DFT results

Hf3VSe8, sheet, -0.8% biaxial strain in its plane
functional: revPBE
remark: doubtful
work function: 5.06 eV

ordered GeSTe0.5Se0.5, 2D sheet, +0.8% equibiaxial in-plane strain
functional: LDA
remark: doubtful
work function: 5.12 eV

ordered NbTe0.75S0.25Se, 2D sheet
functional: PBE
remark: doubtful
work function: 4.91 eV

tungsten telluride (WTe2), 2D sheet
functional: r²SCAN
work function: 4.65 eV